Cu7AgIn in Imm2 by GGA-PBEsol => density of states within about 0.2 eV of the Fermi level 0.303 states/eV per atom
VRu3 in P63/mmc, +1.8% shear strain between [0001] and [11-20] by r²SCAN => density of states within about 0.2 eV of the Fermi level 1.320 states/eV per atom, energy relative to the unstrained cell 1.414 meV/atom, shear stress 1.958 GPa
Ti2W7 in P-3m1, +1.2% uniaxial strain along [1-100] by MS0 => density of states within about 0.2 eV of the Fermi level 0.708 states/eV per atom
Pd5ZnAl2 in Cmmm by r²SCAN => density of states within about 0.2 eV of the Fermi level 0.190 states/eV per atom
Sn2N2Se in P6_3/mmc by r²SCAN => density of states within about 0.2 eV of the Fermi level 0.110 states/eV per atom
Ag4CuIn in F-43m by LDA => density of states within about 0.2 eV of the Fermi level 0.336 states/eV per atom
MoRu3 in Pmm2 by revTPSS => density of states within about 0.2 eV of the Fermi level 0.915 states/eV per atom, mean Fermi velocity 4.520 10⁵ m/s
Ti2CuAl2 in I4mm, ε_biax = +1% in the (001) plane by GGA-PBEsol => density of states within about 0.2 eV of the Fermi level 0.666 states/eV per atom, energy relative to the unstrained cell 1.279 meV/atom, mean in-plane stress, positive in tension 1.595 GPa
W6PtRh in P4/mmm, -2% [001] uniaxial strain by MS0 => density of states within about 0.2 eV of the Fermi level 0.860 states/eV per atom
tetragonal dimolybdenum boride in I4/mcm, ε_biax = -3% in the (100) plane by r²SCAN (remark: doubtful: the k-mesh, or the interpolation on it, may be too coarse) => density of states within about 0.2 eV of the Fermi level 0.637 states/eV per atom
Ru2B3 in P6_3/mmc, +2% (11-20) biaxial strain, out-of-plane dimension fixed by GGA-PBEsol => density of states within about 0.2 eV of the Fermi level 0.221 states/eV per atom, energy relative to the unstrained cell 18.27 meV/atom, mean in-plane stress, positive in tension 15.35 GPa
B2 ScRu in Pm-3m by r²SCAN => density of states within about 0.2 eV of the Fermi level 0.852 states/eV per atom, mean Fermi velocity 5.637 10⁵ m/s, shear modulus (Hill average) 56.55 GPa, Young's modulus (Hill average) 150.9 GPa, elastic constant C11 257.3 GPa, elastic constant C12 98.94 GPa; vs observed: Young's modulus 155 GPa (B2)
TaMo3Ni2Co2 in Fmm2, using the TaMo3Rh2Co2 cell parameters by r2SCAN+rVV10 => density of states within about 0.2 eV of the Fermi level 0.808 states/eV per atom
tantalum monosulfide in P6_3/mmc by r2SCAN+SOC => density of states within about 0.2 eV of the Fermi level 0.584 states/eV per atom
YPd5Al4 in P4/mmm, +0.75% uniaxial strain along [100] by vdW-DF2 (remark: doubtful) => density of states within about 0.2 eV of the Fermi level 0.394 states/eV per atom
NbPtS2Se2 in Pm, under 2 GPa pressure by OFR2 => density of states within about 0.2 eV of the Fermi level 0.499 states/eV per atom